Computed values

[DFT (r2SCAN)] C1 Hg1 N2 [P21/c], Hg-site Cu (Cu_Hg), 1 in 8: theoretical width of the largest electronic gap close to EF = 1.220 eV, theoretical HOMO-LUMO energy gap ΔEHL = 0.695 eV
[SOGGA] Al2 Ni1 Pd3 Zr2 (11-20) surface [P3m1], 4.2 Å film: theoretical Eg = 0.0 eV
[hybrid DFT (HSE06)] I1 Li2 Ni1 O6 [R3], neutral Li vacancy (V_Li) (6-fold site), 40-atom cell: density of electronic states g(E) within roughly 0.4 eV on either side of the Fermi level = 0.004 states/eV per atom, total spin magnetic moment of the cell = 3 μB, maximum spin magnetic moment on a single atom = 1.053 μB
[SCAN+rVV10] Cs2BaCd2Te4 [C2/m] (remark: doubtful: it includes the strain energy of another functional's geometry): formation energy = -1.1 eV atom⁻¹
[DFT (r2SCAN)] IrNi2 [I4/mmm], (001) surface, 20.6 Å film: average nearest-neighbor distance = 2.490 Å, geometric slab thickness excluding atomic radii = 18.71 Å, smallest interatomic separation = 2.466 Å
[rev-vdW-DF2] Hf4 S10 Zr1 [C2/m], S-site As (As_S) (site 1 of 5), 5% As (remark: doubtful): total spin magnetic moment of the cell = 0.224 μB, maximum spin magnetic moment on a single atom = 0.055 μB
[DFT-PBEsol] Ga4AlAs5 [Imm2], (100) surface, 8.1 Å film: surface formation energy = 0.7 J/m²
[MACE-MPA-0 (machine-learned potential)] Pd1 Si2 Ti2 [P4/mbm]: V/N = 15 Å³/atom